DFT results

Formula  Symmetry  System  Theory  Result
orthorhombic Ge1 Se2 Sn1  Pmmm  -  r2SCAN meta-GGA  D<sub>calc</sub> 5.846 g/cm3; nearest-neighbor distance averaged over all atoms 2.915 Å
monoclinic C2 Ge1 Sn5  Pm  -  DFT (PBEsol)  cell volume per atom 21 A^3/atom
rhombohedral Sr4 Te3  R-3m  uniaxial [1-100] strain of -1.6%  DFT (PBEsol)  strain energy per atom 1.124 meV atom⁻¹; uniaxial stress σ (positive in tension) -0.565 GPa
monoclinic Al3 As1 Ga2 Sb4  Cm  uniaxial strain ∥ [010]: +2%, transverse dimensions constant  sX-LDA  computed E<sub>g</sub> (direct) 0.721 eV